DFT results

vdW-DF-C09 gives CrFCl2 in Immm, No. 71 ((001)-plane biaxial strain: +2%) a magnetic moment of 0.8 Bohr magnetons per atom.